Simulation summary

A sheet of WSSe was studied in PBEsol, where its formation energy per atom equals -0.46 eV atom⁻¹.